{"compound": "SnHfZn2O6", "space_group": "P2_1/c", "system": "(010) facet, 8.0 Å film", "method": "LDA", "valence band maximum below the vacuum level [eV]": 6.59}
{"compound": "RuAsP", "space_group": "Pmn2_1", "system": "rhenium-on-ruthenium substitution, 1 in 8", "method": "LAK", "remark": "doubtful", "net spin magnetic moment per cell [μ_B]": 1}
{"compound": "ZnBe3O4", "space_group": "I-42m", "system": "neutral vacancy on the beryllium sublattice (site 2 of 2), under +0.5% of biaxial strain in the (001) plane, 40-atom cell", "method": "optB88-vdW", "net spin magnetic moment per cell [μ_B]": 2, "highest spin magnetic moment among all atomic sites [μ_B]": 0.240}
{"compound": "β-tin-type indium(III) antimonide", "space_group": "I-4m2", "system": "(100) facet, 5.8 Å film", "method": "PBEsol", "γ_surf [J/m^2]": 0.27}
{"compound": "Pb2K2Si2O7", "space_group": "P-3", "system": "phosphorus-on-oxygen substitution (2-fold site), 1 in 14", "method": "PBE", "remark": "doubtful: the moment doesn't fit the electron count, so bands are partly filled on this k-mesh", "net spin magnetic moment per cell [μ_B]": 0.500, "highest spin magnetic moment among all atomic sites [μ_B]": 0.151}
{"compound": "Hf8N5", "space_group": "P-4m2", "system": "neutral vacancy on the hafnium sublattice (site 4 of 4), 26-atom cell, N-rich", "method": "PET-MAD-S 1.6 (machine-learned potential)", "energy of formation [eV]": 1.10}
{"compound": "titanium orthosilicate", "space_group": "F-43m", "method": "PBEsol", "compression modulus [GPa]": 117}
{"compound": "Zn2SrAs2", "space_group": "P-3m1", "system": "(11-20) facet, 6.4 Å film", "method": "optB88-vdW", "valence band maximum below the vacuum level [eV]": 3.94}